Calculated properties

DFT (PBEsol) predicts that Mg3HfTi2Pd6 in Cmmm has a N(E) within ~0.4 eV of EF of 0.856 states/eV per atom and a largest normal-mode wavenumber at the simulation cell's Brillouin-zone center of 267.4 cm⁻¹.

r2SCAN+SOC gives C24Mo13Si2Ti13 in P1 (middle pair) a N(E) within ~0.4 eV of EF of 0.125 states/eV per atom.

AM05 predicts that a neutral Ga-on-As antisite defect (site 3 of 4) in As4B5Ga3N4 in Cm (32-atom cell) has a N(E) within ~0.4 eV of EF of 0.099 states/eV per atom.

AM05 gives In substituting for Ni in FePt2Ni in P4/mmm (1 in 8) a N(E) within ~0.4 eV of EF of 1.004 states/eV per atom, a degree of spin polarisation around EF of -59.18 % and a maximum local spin moment of 3.156 Bohr magnetons.